Calculated properties

| formula | space group | case | functional | remark | result |
|---|---|---|---|---|---|
| Ge2Si4C | Cm | -3% biaxial strain in the (010) plane, other dimensions held | LDA | - | ⟨dNN⟩ 2.070 Å; shortest Ge nearest-neighbour distance 1.943 Å; longest Ge–neighbour distance in the first coordination sphere 2.354 Å |
| NiCuAl | F-43m | lattice fixed to that of PtCuAl | PBE | - | ⟨dNN⟩ 2.541 Å; average of the 8 shortest interatomic distances from the Ni site 2.541 Å |
| Sc2Ni2Sn | P4/mbm | uniaxial ε_[001] = +1.5%, ε⊥ = 0 | PBE | - | ⟨dNN⟩ 2.637 Å; shortest Sc nearest-neighbour distance 2.702 Å; longest Sc–neighbour distance in the first coordination sphere 2.730 Å |
| Ga3AlP3As | Amm2 | uniaxial ε_[100] = +2.4%, ε⊥ = 0 | PBE | - | ⟨dNN⟩ 2.404 Å; shortest P nearest-neighbour distance 2.383 Å; longest P–neighbour distance in the first coordination sphere 2.439 Å |
| WMo3O12 | Pm | (001) plane strained biaxially by +1.5%, remaining dimensions unchanged | rev-vdW-DF2 | - | ⟨dNN⟩ 1.782 Å; shortest W nearest-neighbour distance 1.712 Å; longest W–neighbour distance in the first coordination sphere 2.132 Å |
| Co2PtNi2 | R3m | (11-20) plane strained biaxially by +3.6%, remaining dimensions unchanged | PBEsol | - | ⟨dNN⟩ 2.508 Å; shortest Ni nearest-neighbour distance 2.516 Å; longest Ni–neighbour distance in the first coordination sphere 2.745 Å |
| Pb2GeSi5 | Cmm2 | uniaxial ε_[001] = +1.6%, ε⊥ = 0 | PBE | - | ⟨dNN⟩ 2.500 Å; shortest Ge nearest-neighbour distance 2.481 Å; longest Ge–neighbour distance in the first coordination sphere 2.712 Å |
| SrTiB4C4 | P4/m | lattice fixed to that of SrZrB4C4 | PBEsol | - | ⟨dNN⟩ 1.749 Å; average of the 16 shortest interatomic distances from the Ti site 2.655 Å |
| SnSSe | P3m1 | lattice fixed to that of PtSSe | PBE+D3(BJ) | - | ⟨dNN⟩ 2.565 Å; average of the 6 shortest interatomic distances from the Sn site 2.572 Å |
| W2Se3Te | - | freestanding sheet, isotropic in-plane strain of +1.6% | PBE | - | ⟨dNN⟩ 2.587 Å; thickness between the outermost atoms 3.526 Å; shortest W nearest-neighbour distance 2.550 Å; longest W–neighbour distance in the first coordination sphere 2.736 Å |
| Ge3Si3N8 | Pm | +4.5% shear strain between [100] and [010] | PBEsol | - | ⟨dNN⟩ 1.763 Å; shortest N nearest-neighbour distance 1.732 Å; longest N–neighbour distance in the first coordination sphere 1.869 Å |
| SrPbTi2O6 | I-42m | on the lattice of SrCaTi2O6 | PBEsol | - | ⟨dNN⟩ 2.064 Å; average of the 8 shortest interatomic distances from the Pb site 2.649 Å |
| ZrVTe8 | P422 | uniaxial ε_[110] = +1%, ε⊥ = 0 | PBEsol | - | ⟨dNN⟩ 2.830 Å; shortest Te nearest-neighbour distance 2.818 Å; longest Te–neighbour distance in the first coordination sphere 2.939 Å |
| TaNbN2 | C2/m | +4.5% shear strain between [001] and [010] | r2SCAN | - | ⟨dNN⟩ 2.128 Å; shortest Nb nearest-neighbour distance 2.165 Å; longest Nb–neighbour distance in the first coordination sphere 2.373 Å |
| LuYAl2O6 | R32 | (10-10) plane strained biaxially by +1.5%, remaining dimensions unchanged | PBEsol | doubtful: the cells may differ in a second way, such as a distortion that only some of them made, so their differences needn't come from the stated change | ⟨dNN⟩ 1.962 Å; shortest Al nearest-neighbour distance 1.886 Å; longest Al–neighbour distance in the first coordination sphere 1.925 Å |
| CdZnO2 | R3m | +3.38% shear strain between [11-20] and [0001] | PBEsol | - | ⟨dNN⟩ 2.017 Å; shortest Zn nearest-neighbour distance 1.938 Å; longest Zn–neighbour distance in the first coordination sphere 2.034 Å |
| ZrTaTe4 | P-3m1 | +1.5% uniaxial strain along [11-20], other dimensions held | rev-vdW-DF2 | - | ⟨dNN⟩ 2.852 Å; shortest Zr nearest-neighbour distance 2.883 Å; longest Zr–neighbour distance in the first coordination sphere 2.892 Å |
| Ta3Al5 | Pmmm | +2.4% biaxial strain in the (010) plane, other dimensions held | r2SCAN | - | ⟨dNN⟩ 2.810 Å; shortest Al nearest-neighbour distance 2.783 Å; longest Al–neighbour distance in the first coordination sphere 3.034 Å |
| Ni4In7Sb | R3m | (0001) plane strained biaxially by +2.4%, remaining dimensions unchanged | PBE | - | ⟨dNN⟩ 2.703 Å; shortest Sb nearest-neighbour distance 2.656 Å; longest Sb–neighbour distance in the first coordination sphere 2.733 Å |
| TaGeSi | I4mm | uniaxial ε_[110] = +2%, ε⊥ = 0 | PBE | - | ⟨dNN⟩ 2.733 Å; shortest Si nearest-neighbour distance 2.721 Å; longest Si–neighbour distance in the first coordination sphere 2.847 Å |
| Y2Sc3N5 | C2/m | (001) plane strained biaxially by +1.5%, remaining dimensions unchanged | PBE | - | ⟨dNN⟩ 2.291 Å; shortest Sc nearest-neighbour distance 2.267 Å; longest Sc–neighbour distance in the first coordination sphere 2.387 Å |
| WSSe | - | sheet, +4% uniaxial strain along a shortest lattice vector, other dimensions held | r2SCAN | - | ⟨dNN⟩ 2.444 Å; thickness between the outermost atoms 3.387 Å; shortest S nearest-neighbour distance 2.398 Å; longest S–neighbour distance in the first coordination sphere 2.434 Å |
| Ag2Cu3 | R-3m | strained +1.12% in shear between [1-100] and [0001] | r2SCAN | - | ⟨dNN⟩ 2.576 Å; shortest Ag nearest-neighbour distance 2.709 Å; longest Ag–neighbour distance in the first coordination sphere 2.980 Å |
| Ga4SeTe5 | C2/m | lattice fixed to that of Sb4SeTe5 | rev-vdW-DF2 | - | ⟨dNN⟩ 2.860 Å; average of the 6 shortest interatomic distances from the Ga site 2.937 Å |
| TiSSe | - | freestanding sheet | PBEsol | - | ⟨dNN⟩ 2.458 Å; thickness between the outermost atoms 3.107 Å; lattice constant a 3.360 Å; average of the 6 shortest interatomic distances from the Ti site 2.488 Å |
| In3Ga2P4As | R3m | uniaxial ε_[0001] = +1.5%, ε⊥ = 0 | PBE | - | ⟨dNN⟩ 2.486 Å; shortest As nearest-neighbour distance 2.523 Å; longest As–neighbour distance in the first coordination sphere 2.698 Å |
| Mn2Co3Ni3 | P-4m2 | uniaxial ε_[001] = +2%, ε⊥ = 0 | PBE | - | ⟨dNN⟩ 2.509 Å; shortest Ni nearest-neighbour distance 2.517 Å; longest Ni–neighbour distance in the first coordination sphere 2.540 Å |
| Al5In3P2As2Sb4 | Cm | (010) plane strained biaxially by +1.6%, remaining dimensions unchanged | PBEsol | - | ⟨dNN⟩ 2.544 Å; shortest In nearest-neighbour distance 2.578 Å; longest In–neighbour distance in the first coordination sphere 2.793 Å |
| HfSnSe4 | - | sheet, on the lattice of HfSnS4 | PBE | - | ⟨dNN⟩ 2.677 Å; thickness between the outermost atoms 3.299 Å; average of the 3 shortest interatomic distances from the Se site 2.695 Å |
| HPbOCl | Pnma | strained +2.25% in shear between [001] and [010] | rev-vdW-DF2 | - | ⟨dNN⟩ 1.739 Å; shortest Cl nearest-neighbour distance 2.569 Å; longest Cl–neighbour distance in the first coordination sphere 2.688 Å |
| AuCuSn2 | P-3m1 | (10-10) plane strained biaxially by -2.4%, remaining dimensions unchanged | PBE | - | ⟨dNN⟩ 2.666 Å; shortest Cu nearest-neighbour distance 2.604 Å; longest Cu–neighbour distance in the first coordination sphere 2.733 Å |
| TaVO5 | P21/m | lattice fixed to that of TaNbO5 | PBEsol | - | ⟨dNN⟩ 1.828 Å; average of the 6 shortest interatomic distances from the V site 1.980 Å |